2H-AlN, N on the Al site, charge +3, spin 1/2, about Cs symmetry, nucleus: N with 4 Al at 1.86 to 1.91 Å, 2.9 Å from the atom with the most spin, mean of 2 alike by r²SCAN on HSE06 geometries → quadrupole coupling eQVzz/h of ¹⁴N -0.09 MHz, net spin on the atom (in its Voronoi cell) 0.044 electrons
β-N₄Si₃, Sb incorporated on the N sublattice, charge -3, spin 1/2, on the N site with 3 Si at a mean 1.74 Å, about C1 symmetry, nucleus: N with 3 Si at 1.71 to 1.82 Å, 4.61 Å from the atom with the most spin by r²SCAN on HSE06 geometries (remark: this charge is never the stable one) → quadrupole coupling eQVzz/h of ¹⁴N -2.29 MHz, net spin on the atom (in its Voronoi cell) 0.029 electrons
wurtzite GaN (P63mc), Ge on Ga's site next to a vacancy of Ga, charge -1, spin 1/2, about Cs symmetry, nucleus: N with 4 Ga at 1.94 to 1.97 Å, 2.97 Å from the atom with the most spin by r²SCAN on HSE06 geometries → quadrupole coupling eQVzz/h of ¹⁴N 0.12 MHz, net spin on the atom (in its Voronoi cell) 0.041 electrons